Computed values

- La5Ge3 (space group P63/mcm): r²SCAN electric field gradient V_zz at Ge 7.39 ×10²¹ V/m², Ge-site field-gradient asymmetry parameter 0.23, unsigned quadrupole coupling constant (QCC) of Ge 35.0 MHz, highest nuclear quadrupole resonance frequency of germanium 5.81 MHz
- MgTi4Zn5 (space group P4/mmm): r²SCAN atomic volume 15.7 Å³/atom
- SrAu2GaSn (space group P4/nmm): r²SCAN average volume of strontium atoms by Bader partitioning 19.5 Å3, average volume of gold atoms by Bader partitioning 27.7 Å3, average volume of gallium atoms by Bader partitioning 16.3 Å3, average volume of tin atoms by Bader partitioning 24.7 Å3
- La₄RuGa₃ (space group No. 25): r²SCAN resistivity–mean free path product along the worst axis 34.9 ×10⁻¹⁶ Ω m², spin polarization of the current 0.0 %
- ordered Na₀.₈Li₀.₂Bi (space group No. 123): r2SCAN+rVV10 N(E_F) 0.32 per eV per atom
- Mg₃SeS₂ (space group No. 9): r2SCAN + SOC spin-orbit-induced spin splitting in the valence band 0.00 meV, spin splitting of the conduction band 0.00 meV
- disodium tin trioxide (space group No. 15): r²SCAN B_0 94 GPa
- CaMg₄Ag (space group No. 51): r²SCAN CIELAB lightness 92, a* -1, b* (CIELAB color) 0.00, CIE 1976 a,b chroma 1